First-principles data

Ag2CuLa3 (P4/mmm)
functional: r2SCAN
colour CIELAB (L*): 76
colour CIELAB (a*): -3
colour CIELAB (b*): 1
colour CIELAB (C*): 3

ZnIrSc2 (P4/mmm)
functional: r2SCAN
colour CIELAB (L*): 74
colour CIELAB (a*): 1
colour CIELAB (b*): 0.00
colour CIELAB (C*): 1

Bi8Zn3Ba4 (P-4m2)
functional: r²SCAN+rVV10
colour CIELAB (L*): 65
colour CIELAB (a*): 2
colour CIELAB (b*): -12
colour CIELAB (C*): 12

CuMg3Ca4 (P4/mmm)
functional: r2SCAN
colour CIELAB (L*): 80
colour CIELAB (a*): 4
colour CIELAB (b*): 0.00
colour CIELAB (C*): 4

Au3Rb2 (Immm)
functional: r2SCAN
colour CIELAB (L*): 70
colour CIELAB (a*): -6
colour CIELAB (b*): -2
colour CIELAB (C*): 7

BaNi3Si2 (C2/m)
functional: r2SCAN
colour CIELAB (L*): 77
colour CIELAB (a*): 2
colour CIELAB (b*): 9
colour CIELAB (C*): 9

Sn2Pt2Mg3 (P6_3/mmc)
functional: r2SCAN
colour CIELAB (L*): 82
colour CIELAB (a*): -5
colour CIELAB (b*): 3
colour CIELAB (C*): 6

AlInAu2Sr (P4/nmm)
functional: r2SCAN
colour CIELAB (L*): 89
colour CIELAB (a*): -3
colour CIELAB (b*): 6
colour CIELAB (C*): 7

Y6GeBi2Te3 (C2/m)
functional: r²SCAN+rVV10
colour CIELAB (L*): 66
colour CIELAB (a*): 0.00
colour CIELAB (b*): 0.00
colour CIELAB (C*): 0.00

Rb2YOsO6 (Fm-3m)
functional: r2SCAN
colour CIELAB (L*): 55
colour CIELAB (a*): 1
colour CIELAB (b*): -21
colour CIELAB (C*): 21

Mg2Rh3In (Cmmm)
functional: r2SCAN
colour CIELAB (L*): 78
colour CIELAB (a*): 1
colour CIELAB (b*): 1
colour CIELAB (C*): 1

GaIn2Pd4Sr (R-3m)
functional: r2SCAN
colour CIELAB (L*): 80
colour CIELAB (a*): 4
colour CIELAB (b*): 18
colour CIELAB (C*): 18

Zr3CNS (P-3m1)
functional: r2SCAN
colour CIELAB (L*): 82
colour CIELAB (a*): -4
colour CIELAB (b*): 16
colour CIELAB (C*): 17

Ta4Nb3Sn (P4/mmm)
functional: r2SCAN
colour CIELAB (L*): 78
colour CIELAB (a*): 3
colour CIELAB (b*): 5
colour CIELAB (C*): 6

GaZnNiMn (F-43m)
functional: r2SCAN
colour CIELAB (L*): 66
colour CIELAB (a*): 7
colour CIELAB (b*): -12
colour CIELAB (C*): 14

Zn2Au2MgSc (P-3m1)
functional: r2SCAN
colour CIELAB (L*): 77
colour CIELAB (a*): 6
colour CIELAB (b*): 3
colour CIELAB (C*): 6

ZrPdPtAu (I-4m2)
functional: r2SCAN
colour CIELAB (L*): 77
colour CIELAB (a*): 3
colour CIELAB (b*): -2
colour CIELAB (C*): 4

Bi2Pd2ZrMg (I-42d)
functional: r2SCAN
colour CIELAB (L*): 76
colour CIELAB (a*): 1
colour CIELAB (b*): 0.00
colour CIELAB (C*): 1

AuLaAsO (P4/nmm)
functional: r2SCAN
colour CIELAB (L*): 59
colour CIELAB (a*): -4
colour CIELAB (b*): -16
colour CIELAB (C*): 16

GaZn4 (R-3m)
functional: r2SCAN
colour CIELAB (L*): 93
colour CIELAB (a*): 4
colour CIELAB (b*): 1
colour CIELAB (C*): 4

Zn9Rh2Ca (I4_1/amd)
functional: r2SCAN
colour CIELAB (L*): 82
colour CIELAB (a*): 0.00
colour CIELAB (b*): 2
colour CIELAB (C*): 2

Cu2Mg2Ge (C2/c)
functional: r2SCAN
colour CIELAB (L*): 80
colour CIELAB (a*): 0.00
colour CIELAB (b*): -1
colour CIELAB (C*): 1

HfMoC2 (R3m)
functional: r2SCAN
colour CIELAB (L*): 79
colour CIELAB (a*): -2
colour CIELAB (b*): 7
colour CIELAB (C*): 8

Cu6YO8Br (Fm-3m)
functional: r2SCAN
colour CIELAB (L*): 58
colour CIELAB (a*): 0.00
colour CIELAB (b*): -1
colour CIELAB (C*): 1

TaSeS (P-3m1)
functional: r²SCAN+rVV10
colour CIELAB (L*): 61
colour CIELAB (a*): 2
colour CIELAB (b*): -3
colour CIELAB (C*): 4

ZnNiSc (Pnma)
functional: r2SCAN
colour CIELAB (L*): 81
colour CIELAB (a*): 0.00
colour CIELAB (b*): -2
colour CIELAB (C*): 2

SrLaAu2 (Amm2)
functional: r2SCAN
colour CIELAB (L*): 77
colour CIELAB (a*): 1
colour CIELAB (b*): 16
colour CIELAB (C*): 16

ScPd6Si4 (P-6m2)
functional: r2SCAN
colour CIELAB (L*): 74
colour CIELAB (a*): 0.00
colour CIELAB (b*): -2
colour CIELAB (C*): 2

rock-salt HfC (Fm-3m)
functional: r2SCAN
colour CIELAB (L*): 71
colour CIELAB (a*): 1
colour CIELAB (b*): 4
colour CIELAB (C*): 4

Mg4IrPt2 (R-3m)
functional: r2SCAN
colour CIELAB (L*): 84
colour CIELAB (a*): 1
colour CIELAB (b*): 6
colour CIELAB (C*): 6

GaZn4Ag8 (C2/m)
functional: r2SCAN
colour CIELAB (L*): 90
colour CIELAB (a*): 0.00
colour CIELAB (b*): 3
colour CIELAB (C*): 3

CaPdZn (Pnma)
functional: r2SCAN
colour CIELAB (L*): 86
colour CIELAB (a*): -6
colour CIELAB (b*): 11
colour CIELAB (C*): 12